wurtzite CdSe (P63mc), -3% biaxial strain in the (0001) plane by HSE06@PBE → calculated smallest direct gap 1.361 eV; vs lab value: unstrained CdSe (α, P63mc): band gap = 1.74 eV (298 K)
KF (Fm-3m) by GW (G₀W₀@PBE) → calculated smallest direct gap 9.858 eV; vs lab value: band gap = 11.0 eV (rock-salt, approximate)